With DFT (PBEsol), we obtain for YPd2Bi [#123] (ordered P4/mmm structure with 67% unlike-atom pairs) a calculated electronic band gap of 0.00 eV. Calculations on Cd6Zn2Se5Te3 [#156] with GAM yield an E_form of -0.45 eV atom⁻¹. With rev-vdW-DF2, we obtain for ordered In0.5Al0.5Sb [#160] ((0001) plane strained biaxially by -1%) (remark: without LO-TO splitting) a highest Γ-point phonon frequency of 300 cm^-1. With MACE-MPA-0 (machine-learned potential), we obtain for LaLuAl2O6 [#164] a mean atomic volume of 12.5 Å3/atom. With BLYP, we obtain for Sr4Au3Sb [#139] ((001) plane strained biaxially by -1%) a density of states within about 0.2 eV of the Fermi energy of 0.585 states/eV per atom. With GW (G0W0@PBEsol), we obtain for an ultrathin sheet of ScGeBiTe4 (+0.5% equibiaxial in-plane strain) (remark: doubtful: the step to a band edge, which was taken from another method's bands, may not hold here) a calculated minimum direct band gap of 1.382 eV. With HISS, we obtain for KU2S6 [#71] a maximum local spin moment of 1.851 μ_B. Calculations on TiZrCN [#160] (-2.4% [1-100] uniaxial strain) with DFT (PBEsol) yield a mean atomic volume of 10.8 Å3/atom. Calculations on InTeS [#14] with PET-OMAD-S (machine-learned potential) (remark: doubtful: it relaxed to a cell whose proportions differ from the given one's by over 8%) yield a bulk modulus K of 38 GPa. With DFT (PBEsol), we obtain for Fe2Ni9Pb [P4/mmm] (on the lattice of Fe2Ni9Ge) a polycrystalline transverse sound velocity of 3.127 km s⁻¹ and a Debye temperature derived from elastic moduli of 473.0 K. With optB88-vdW, we obtain for half-Heusler YNiBi [F-43m] (-1% biaxial strain in the (001) plane) (remark: without LO-TO splitting) a highest Γ-point phonon frequency of 184 cm^-1. With DFT (PBEsol), we obtain for Ga6AlP6As [#160] an E_form of -0.41 eV atom⁻¹. With DFT (PBEsol), we obtain for Nb2W7 [#164] (remark: doubtful) a density of states within about 0.2 eV of the Fermi energy of 0.398 states/eV per atom. Calculations on Fe3B [#62] ((010) biaxial strain, ε_∥ = +2%, ε_⊥ = 0) with PET-OMat-S (machine-learned potential) yield a total energy per atom referenced to zero strain of 9.068 meV atom⁻¹ and an average in-plane stress (tensile positive) of 7.116 GPa. With DFT (r2SCAN), we obtain for CrMoSi2C4 [#156] (remark: doubtful: it includes the strain energy of another functional's geometry) an E_form of 0.10 eV atom⁻¹. Calculations on Hf2TiMo9 [#71] with DFT (r2SCAN) yield a mean atomic volume of 16.4 Å3/atom. With PET-OMAD-S (machine-learned potential), we obtain for Ag2CdZn3Ga2S8 [#1] (pressurized to 8 GPa) a mean atomic volume of 18.9 Å3/atom. With HSE06+D3, we obtain for oxammite (C2H10N2O5) ((100) plane strained biaxially by +0.8%) a calculated minimum direct band gap of 5.136 eV, a total energy per atom referenced to zero strain of 0.050 meV atom⁻¹ and an average in-plane stress (tensile positive) of 0.509 GPa. With DFT (r2SCAN), we obtain for Ag2MnSeO6 [R3] an E_form of -0.94 eV atom⁻¹. With PET-OMat-S (machine-learned potential), we obtain for Mg2Zn4SeTe5 [#156] (remark: without LO-TO splitting) a highest Γ-point phonon frequency of 287 cm^-1. With HSE12s, we obtain for La5Cd2Sn [#140] a calculated electronic band gap of 0.00 eV. Calculations on Ti4MoGeSi2 [#44] ((001) plane strained biaxially by -1.2%) with DFT (r2SCAN) yield a density of states within about 0.2 eV of the Fermi energy of 0.591 states/eV per atom, a total energy per atom referenced to zero strain of 2.458 meV atom⁻¹ and an average in-plane stress (tensile positive) of -2.283 GPa. Calculations on Tl2Se [#164] (same cell size and shape as In2Se) with DFT (r2SCAN) yield a density of states within about 0.2 eV of the Fermi energy of 0.146 states/eV per atom. Calculations on KBiSTe [#8] with PET-OMAD-S+D3(BJ) (machine-learned potential) yield an E_form of -0.67 eV atom⁻¹. With SevenNet-l3i5 (machine-learned potential), we obtain for WCrSi4C6 [#156] ((0001) plane strained biaxially by +1.6%) a mean atomic volume of 11.2 Å3/atom. Calculations on Hg3Zn5S6Se2 [#156] with MACE-MPA-0 (machine-learned potential) yield a mean atomic volume of 23.4 Å3/atom. With DFT (LDA), we obtain for Mn3Pd4In [#139] (pressurized to 8 GPa) (remark: not the ground state) a mean atomic volume of 13.8 Å3/atom. Calculations on Ba2CrNbO6 [#225] with hybrid DFT (HSE06) (remark: not the ground state) yield a calculated electronic band gap of 3.28 eV. Calculations on Ru2Ni4CoCu [#21] (same cell size and shape as Ru2Ir4CoCu) with DFT (PBEsol) (remark: doubtful) yield a magnetization M of 0.79 μB per atom. With TM, we obtain for LaBi [#123] (pressurized to 1.5 GPa) a density of states within about 0.2 eV of the Fermi energy of 0.490 states/eV per atom. With DFT (LDA), we obtain for TiNi2Ga [#123] ((001) plane strained biaxially by +0.8%) a density of states within about 0.2 eV of the Fermi energy of 0.832 states/eV per atom and an average v_F of 2.471 10⁵ m/s. Calculations on B19 TiAu [#51] (+0.75% [010] uniaxial strain) with LDA (VWN) yield a magnetization M of 0.24 μB per atom.